{"formula": "Al5NiLa3", "sg": "No. 157", "case": "neutral V_{Al} center (6-fold site), 27-atom host supercell, chemical potentials taken from the elemental phases", "xc": "AM05", "remark": "doubtful: it includes the strain energy of another functional's geometry", "defect formation energy [eV]": 1.9}
{"formula": "CuNi2Co", "sg": "No. 139", "xc": "r²SCAN", "volume [Å^3/atom]": 11}
{"formula": "CuUO4(0 0 1) surface", "sg": "No. 14", "case": "thickness t = 11.4 Å", "xc": "GGA-PBEsol", "electronic density of states near the Fermi level (within about 0.2 eV) [states/eV per atom]": 0.587}
{"formula": "La3Pd2Sn4", "sg": "C2/m", "case": "(010) surface, 4.7 Å film", "xc": "r²SCAN", "work function [eV]": 3.1}
{"formula": "SnZn2Zr5", "sg": "No. 69", "case": "neutral Zr_{Zn} center, 32-atom host supercell, chemical potentials taken from the elemental phases", "xc": "BEEF-vdW", "remark": "doubtful: it includes the strain energy of another functional's geometry", "defect formation energy [eV]": 0.7}
{"formula": "SnAuBa", "sg": "No. 44", "xc": "r²SCAN", "electronic density of states near the Fermi level (within about 0.2 eV) [states/eV per atom]": 0.315}
{"formula": "C40 TiSi2", "sg": "No. 180", "case": "Cd_{Si} center, with 5.56% cadmium", "xc": "SOGGA", "electronic density of states near the Fermi level (within about 0.4 eV) [states/eV per atom]": 0.511}
{"formula": "NiIrCaP2(1 0 0) surface", "sg": "No. 119", "case": "thickness t = 9.9 Å", "xc": "HSE", "remark": "doubtful: it includes the strain energy of another functional's geometry", "E_surf [J/m²]": 1.0}